{"formula": "MgO", "sg": "Fm-3m", "case": "Hf on Mg's site, charge +1, spin 1/2, about D4h symmetry, nucleus: Mg with 6 O at 2.08 to 2.14 Å, 3.02 Å from the atom with the most spin, mean of 4 alike", "xc": "DD-PBE0 on HSE06 geometries", "e²qQ/h for ²⁵Mg [MHz]": 1.18, "site spin magnetisation (Voronoi-cell integration) [electrons]": 0.010}
{"formula": "wurtzite AlN", "sg": "P63mc", "case": "Mg on Al's site next to Zn on Al's site, charge -1, spin 1/2, about Cs symmetry, nucleus: Mg with 4 N at 2.00 to 2.07 Å, part of the defect, 2.05 Å from the atom with the most spin", "xc": "DD-PBE0 on HSE06 geometries", "e²qQ/h for ²⁵Mg [MHz]": 7.52, "site spin magnetisation (Voronoi-cell integration) [electrons]": 0.007}
{"formula": "β-gallium sesquioxide", "sg": "C2/m, monoclinic", "case": "nearest-neighbor Fe_Ga–Mg_Ga pair, charge 0, spin 2, on the Ga site with 6 O at a mean 2.00 Å and the Ga site with 6 O at a mean 2.00 Å, about C1 symmetry, nucleus: Mg with 6 O at 1.99 to 2.16 Å, part of the defect, 3.05 Å from the atom with the most spin", "xc": "HSE", "e²qQ/h for ²⁵Mg [MHz]": 7.57, "η_EFG": 0.64, "site spin magnetisation (Voronoi-cell integration) [electrons]": 0.004, "net s-electron spin within the atom's projector augmented-wave sphere [electrons]": 0.001, "atomic p spin population ρp (PAW sphere) [electrons]": 0.001}
{"formula": "wurtzite gallium mononitride", "case": "nearest-neighbor Be_Ga–Mg_Ga pair, charge -1, spin 1/2, about C1 symmetry, nucleus: Mg with 4 N at 2.01 to 2.21 Å, part of the defect, 2.21 Å from the atom with the most spin", "xc": "HSE", "e²qQ/h for ²⁵Mg [MHz]": 16.2, "η_EFG": 0.16, "site spin magnetisation (Voronoi-cell integration) [electrons]": 0.033, "net s-electron spin within the atom's projector augmented-wave sphere [electrons]": -0.001, "atomic p spin population ρp (PAW sphere) [electrons]": 0.009, "Nd↑ − Nd↓ in the atom's PAW sphere [electrons]": 0.004}
{"formula": "zinc-blende indium monophosphide", "case": "nearest-neighbor Mg_In–P_In pair, charge 0, spin 1/2, about C1 symmetry, nucleus: Mg with 4 P at 2.50 to 2.64 Å, part of the defect, 4.78 Å from the atom with the most spin", "xc": "PBEsol on HSE06 geometries", "e²qQ/h for ²⁵Mg [MHz]": 4.64, "site spin magnetisation (Voronoi-cell integration) [electrons]": 0.002}
{"formula": "HfZrO4", "sg": "Pc", "case": "Mg on Hf's site next to W on Hf's site, polar orthorhombic phase, Hf and Zr in alternate (001) planes, charge +1, spin 1/2, about C1 symmetry, nucleus: Mg with 6 O at 2.03 to 2.38 Å, part of the defect, 2.1 Å from the atom with the most spin", "xc": "HSE", "e²qQ/h for ²⁵Mg [MHz]": 4.32, "η_EFG": 0.17, "site spin magnetisation (Voronoi-cell integration) [electrons]": -0.004, "net s-electron spin within the atom's projector augmented-wave sphere [electrons]": -0.001, "atomic p spin population ρp (PAW sphere) [electrons]": -0.001}